Calculated properties

r2SCAN+U predicts that monoclinic MnFe3In3GaO12 in No. 15 has a site magnetic moment (max.) of 3.94 μB, a net magnetization of 0.05 T and an energy change from FM to the most stable non-FM ordering of -65 meV per magnetic atom.